[r2SCAN] orthorhombic BiPSiZn in I2₁2₁2₁ (remark: doubtful: the gap is so narrow that the bands may be inverted): conduction-band effective mass = 0.05 mₑ
[r2SCAN+SOC] LaAg3Ga in I4mm: volume per atom = 21.7 Å³/atom
[PET-OMat-S (machine-learned potential)] cubic Ba₂IrO₆Zn in Fm3̄m, +1% (001) biaxial strain (remark: not the ground state): volume per atom = 13.9 Å³/atom
[PBEsol+DMFT] Y2RhCdAl4 in Amm2: calculated band gap = 0.00 eV
[HSE06] rhombohedral AlCNb₂ in R3̄m, -1.5% (0001) biaxial strain: volume per atom = 14.4 Å³/atom
[PBEsol] rhombohedral Cu₃Ni₂ in R3̄m (remark: without LO-TO splitting): maximum zone-center phonon frequency (no LO-TO splitting) = 287 1/cm
[HISS] MgCdSi2P4 in I-4, +1.2% biaxial strain in the (001) plane: calculated band gap = 2.26 eV
[HSE06] LaCdSi in P63/mmc (remark: without LO-TO splitting): maximum zone-center phonon frequency (no LO-TO splitting) = 306 1/cm